{"compound": "Ba₂InO₆Ru", "space_group": "Fm-3m", "method": "r²SCAN", "average volume of barium atoms by Bader partitioning [Å^3]": 21.6, "average volume of indium atoms by Bader partitioning [Å^3]": 10.8, "average volume of ruthenium atoms by Bader partitioning [Å^3]": 9.6, "average volume of oxygen atoms by Bader partitioning [Å^3]": 12.5}
{"compound": "RbSnGeTe3", "space_group": "Cmcm", "method": "r2SCAN+rVV10", "average volume of rubidium atoms by Bader partitioning [Å^3]": 29.4, "average volume of tin atoms by Bader partitioning [Å^3]": 26.2, "average volume of germanium atoms by Bader partitioning [Å^3]": 21.7, "average volume of tellurium atoms by Bader partitioning [Å^3]": 45.7}
{"compound": "C16H14INS", "space_group": "P-1", "method": "r2SCAN+rVV10", "average volume of carbon atoms by Bader partitioning [Å^3]": 10.4, "average volume of hydrogen atoms by Bader partitioning [Å^3]": 6.2, "average volume of nitrogen atoms by Bader partitioning [Å^3]": 11.4, "average volume of sulfur atoms by Bader partitioning [Å^3]": 27.0, "average volume of iodine atoms by Bader partitioning [Å^3]": 56.5}
{"compound": "Hf₂InZn", "space_group": "P4/mmm", "method": "r²SCAN", "average volume of hafnium atoms by Bader partitioning [Å^3]": 17.7, "average volume of zinc atoms by Bader partitioning [Å^3]": 19.0, "average volume of indium atoms by Bader partitioning [Å^3]": 23.9}
{"compound": "Pt₉YZr₂", "space_group": "P4/mmm", "method": "r²SCAN", "average volume of yttrium atoms by Bader partitioning [Å^3]": 12.2, "average volume of zirconium atoms by Bader partitioning [Å^3]": 11.4, "average volume of platinum atoms by Bader partitioning [Å^3]": 18.2}
{"compound": "Ba₃Cl₂N₃Ta", "space_group": "P6₃cm", "method": "r²SCAN", "average volume of barium atoms by Bader partitioning [Å^3]": 26.2, "average volume of tantalum atoms by Bader partitioning [Å^3]": 12.7, "average volume of nitrogen atoms by Bader partitioning [Å^3]": 20.1, "average volume of chlorine atoms by Bader partitioning [Å^3]": 29.4}
{"compound": "Bi₂Mg₂Pd", "space_group": "Ibam", "method": "r²SCAN", "average volume of magnesium atoms by Bader partitioning [Å^3]": 7.6, "average volume of palladium atoms by Bader partitioning [Å^3]": 24.2, "average volume of bismuth atoms by Bader partitioning [Å^3]": 40.7}
{"compound": "Ni₂Sn₂TaY", "space_group": "Pmn2₁", "method": "r²SCAN", "average volume of yttrium atoms by Bader partitioning [Å^3]": 15.3, "average volume of tantalum atoms by Bader partitioning [Å^3]": 16.8, "average volume of nickel atoms by Bader partitioning [Å^3]": 17.2, "average volume of tin atoms by Bader partitioning [Å^3]": 24.9}
{"compound": "Mn3Fe2Cr(PO4)6", "space_group": "P1", "method": "r2SCAN+U", "average volume of manganese atoms by Bader partitioning [Å^3]": 7.4, "average volume of iron atoms by Bader partitioning [Å^3]": 9.9, "average volume of chromium atoms by Bader partitioning [Å^3]": 7.5, "average volume of phosphorus atoms by Bader partitioning [Å^3]": 2.8, "average volume of oxygen atoms by Bader partitioning [Å^3]": 14.8}
{"compound": "Mg2GeBi", "space_group": "R3m", "method": "r2SCAN+rVV10", "average volume of magnesium atoms by Bader partitioning [Å^3]": 7.2, "average volume of germanium atoms by Bader partitioning [Å^3]": 38.0, "average volume of bismuth atoms by Bader partitioning [Å^3]": 44.6}
{"compound": "La₂MgMnO₆", "space_group": "R-3", "method": "r2SCAN+U", "average volume of lanthanum atoms by Bader partitioning [Å^3]": 17.3, "average volume of magnesium atoms by Bader partitioning [Å^3]": 4.3, "average volume of manganese atoms by Bader partitioning [Å^3]": 6.4, "average volume of oxygen atoms by Bader partitioning [Å^3]": 11.9}
{"compound": "F₅LaV", "space_group": "C2/c", "method": "r2SCAN+U", "average volume of lanthanum atoms by Bader partitioning [Å^3]": 18.8, "average volume of vanadium atoms by Bader partitioning [Å^3]": 10.7, "average volume of fluorine atoms by Bader partitioning [Å^3]": 16.9}
{"compound": "In₅NiZr", "space_group": "P4/mmm", "method": "r²SCAN", "average volume of zirconium atoms by Bader partitioning [Å^3]": 17.4, "average volume of nickel atoms by Bader partitioning [Å^3]": 15.2, "average volume of indium atoms by Bader partitioning [Å^3]": 23.0}
{"compound": "Ba₇Ge₃N₂", "space_group": "Cmmm", "method": "r²SCAN", "average volume of barium atoms by Bader partitioning [Å^3]": 29.2, "average volume of germanium atoms by Bader partitioning [Å^3]": 45.8, "average volume of nitrogen atoms by Bader partitioning [Å^3]": 18.7}
{"compound": "Sr2PtZn4Ge3", "space_group": "P-4m2", "method": "r²SCAN", "average volume of strontium atoms by Bader partitioning [Å^3]": 18.6, "average volume of platinum atoms by Bader partitioning [Å^3]": 25.1, "average volume of zinc atoms by Bader partitioning [Å^3]": 16.0, "average volume of germanium atoms by Bader partitioning [Å^3]": 24.2}
{"compound": "FeZrSbO6", "space_group": "P312", "method": "r2SCAN+U", "average volume of iron atoms by Bader partitioning [Å^3]": 7.5, "average volume of zirconium atoms by Bader partitioning [Å^3]": 10.4, "average volume of antimony atoms by Bader partitioning [Å^3]": 8.7, "average volume of oxygen atoms by Bader partitioning [Å^3]": 12.9}
{"compound": "CuEuOSe", "space_group": "P4/nmm", "method": "r²SCAN", "average volume of europium atoms by Bader partitioning [Å^3]": 17.0, "average volume of copper atoms by Bader partitioning [Å^3]": 13.4, "average volume of oxygen atoms by Bader partitioning [Å^3]": 13.1, "average volume of selenium atoms by Bader partitioning [Å^3]": 26.8}
{"compound": "PdAsSe", "space_group": "P21/c", "method": "r²SCAN", "average volume of palladium atoms by Bader partitioning [Å^3]": 17.4, "average volume of arsenic atoms by Bader partitioning [Å^3]": 19.5, "average volume of selenium atoms by Bader partitioning [Å^3]": 23.0}
{"compound": "H₁₀NiSn₂Zr₆", "space_group": "P-62c", "method": "r²SCAN", "average volume of zirconium atoms by Bader partitioning [Å^3]": 14.4, "average volume of nickel atoms by Bader partitioning [Å^3]": 12.0, "average volume of tin atoms by Bader partitioning [Å^3]": 28.2, "average volume of hydrogen atoms by Bader partitioning [Å^3]": 5.5}
{"compound": "Br₄CaCsRb", "space_group": "I4mm", "method": "r2SCAN+rVV10", "average volume of cesium atoms by Bader partitioning [Å^3]": 40.4, "average volume of rubidium atoms by Bader partitioning [Å^3]": 31.7, "average volume of calcium atoms by Bader partitioning [Å^3]": 13.0, "average volume of bromine atoms by Bader partitioning [Å^3]": 43.8}
{"compound": "Cs2LiTbCl6", "space_group": "Fm-3m", "method": "r2SCAN+rVV10", "average volume of cesium atoms by Bader partitioning [Å^3]": 36.3, "average volume of lithium atoms by Bader partitioning [Å^3]": 3.7, "average volume of terbium atoms by Bader partitioning [Å^3]": 15.2, "average volume of chlorine atoms by Bader partitioning [Å^3]": 31.6}
{"compound": "Ag₄CaF₇", "space_group": "P-1", "method": "r²SCAN", "average volume of silver atoms by Bader partitioning [Å^3]": 18.5, "average volume of calcium atoms by Bader partitioning [Å^3]": 11.0, "average volume of fluorine atoms by Bader partitioning [Å^3]": 14.3}
{"compound": "MoPtV₂", "space_group": "P4/mmm", "method": "r²SCAN", "average volume of vanadium atoms by Bader partitioning [Å^3]": 10.1, "average volume of molybdenum atoms by Bader partitioning [Å^3]": 16.9, "average volume of platinum atoms by Bader partitioning [Å^3]": 20.5}
{"compound": "Y3Ni2Sn3", "space_group": "Cmcm", "method": "r²SCAN", "average volume of yttrium atoms by Bader partitioning [Å^3]": 16.8, "average volume of nickel atoms by Bader partitioning [Å^3]": 19.5, "average volume of tin atoms by Bader partitioning [Å^3]": 29.1}